Calculated properties

Formula	Space group	Functional	Result
delafossite AgYbO₂	-	r2SCAN and HSE06	max. polar LO freq. 635 cm⁻¹
ZnMg₃S₄	P4̄3m	r2SCAN	largest linear electro-optic coefficient 0.24 pm/V; maximum electro-optic figure of merit n³r 2.04 pm/V; largest electro-optic n³r normalised to the permittivity along the field 0.30 pm/V; index of refraction (n) 2.032